Simulation summary

crystal; space group; theory; formation energy [eV/atom]
ScTaO4; Pnc2; r²SCAN+rVV10; -3.52
Sr2HfGeO6; Fm-3m; r2SCAN; -3.15